{"compound": "amorphous In-Ga-O with In:Ga = 2:1", "system": "In atom (with a share of the trapped electrons; neighbours O at 2.17, 2.19, 2.24 and 2.30 Å; nearest metal In at 2.86 Å; 5.88 Å from the defect) at interstitial H (charge -1; as a hydroxyl; nearest metals In at 2.6 Å, In at 2.6 Å, In at 2.8 Å, In at 2.9 Å and In at 3.3 Å)", "method": "LAK on r2SCAN geometries", "remark": "such values missed their lab check, which had only other elements; a learned potential made the glass; metals trap two of the electrons, and in HSE06 such forms are almost never as stable as charge +1; the sign means little, as η is near 1", "quadrupole coupling C_Q of ¹¹⁵In [MHz]": -240, "field-gradient asymmetry η": 0.85}
{"compound": "amorphous In-Zn oxide (In:Zn = 5:1)", "system": "In atom (bonded to 6 O at 2.09 to 2.45 Å), defect-free, quenched sample 6", "method": "LAK on r2SCAN geometries", "remark": "such values missed their lab check, which had only other elements; a learned potential made the glass", "quadrupole coupling C_Q of ¹¹⁵In [MHz]": 241}
{"compound": "amorphous In-Zn-O with In:Zn = 2:1", "system": "In atom (bonded to 5 O; 3.71 Å from the defect) at an O vacancy holding one H (charge +1; as H on metal; the missing O was bonded to 4 In; nearest metals In at 1.9 Å, In at 2.1 Å, In at 2.4 Å, In at 2.6 Å and In at 3.3 Å)", "method": "r2SCAN", "remark": "such values missed their lab check, which had only other elements; a learned potential made the glass", "quadrupole coupling C_Q of ¹¹⁵In [MHz]": -177, "field-gradient asymmetry η": 0.41}
{"compound": "amorphous In-Ga-Zn-O (In:Ga:Zn = 3:2:1)", "system": "In atom (bonded to 5 O; to 6 O without the defect; 2.36 Å from the defect) at an O vacancy (charge +2; the missing O was bonded to 4 In; nearest metals In at 2.4 Å, In at 2.4 Å, In at 2.6 Å, In at 2.7 Å and Ga at 3.3 Å)", "method": "LAK on r2SCAN geometries", "remark": "such values missed their lab check, which had only other elements; a learned potential made the glass; includes a lasting rearrangement of the glass", "quadrupole coupling C_Q of ¹¹⁵In [MHz]": 149}
{"compound": "amorphous In-Ga-O with In:Ga = 1:2", "system": "In atom (bonded to 7 O at 2.16 to 2.32 Å), pristine, quenched model 6", "method": "LAK on r2SCAN geometries", "remark": "such values missed their lab check, which had only other elements; a learned potential made the glass", "quadrupole coupling C_Q of ¹¹⁵In [MHz]": -69}
{"compound": "amorphous In-Ga-O with In:Ga = 3:1", "system": "In atom (bonded to 6 O; 3.83 Å from the defect) at an O vacancy (charge 0; the missing O was bonded to 3 In and 1 Ga; nearest metals In at 1.8 Å, In at 2.0 Å, Ga at 2.1 Å, In at 2.7 Å and Ga at 3.7 Å)", "method": "LAK on r2SCAN geometries", "remark": "such values missed their lab check, which had only other elements; a learned potential made the glass; it may ionize in a larger cell", "quadrupole coupling C_Q of ¹¹⁵In [MHz]": -166}
{"compound": "amorphous InGaZnO4 (cooled at 270 K/ps)", "system": "In atom (bonded to 5 O; 2.67 Å from the defect) at interstitial H (charge +1; as a hydroxyl; nearest metals Zn at 2.3 Å, Zn at 2.6 Å, In at 2.7 Å, Ga at 2.7 Å and Zn at 2.7 Å)", "method": "r2SCAN", "remark": "such values missed their lab check, which had only other elements; a learned potential made the glass", "quadrupole coupling C_Q of ¹¹⁵In [MHz]": 348, "field-gradient asymmetry η": 0.59}
{"compound": "amorphous In2O3", "system": "In atom (bonded to 5 O; 3.03 Å from the defect) at an O vacancy with one H 2.1 Å away (charge -1; as H on metal; the missing O was bonded to 3 In; the metals nearest to the vacant site are In at 1.6 Å, In at 1.8 Å, In at 2.1 Å, In at 3.6 Å and In at 3.8 Å)", "method": "LAK on r2SCAN geometries", "remark": "such values missed their lab check, which had only other elements; a learned potential made the glass; it may ionize in a larger cell; metals trap two of the electrons, and in HSE06 such forms are almost never as stable as charge +1", "quadrupole coupling C_Q of ¹¹⁵In [MHz]": -190}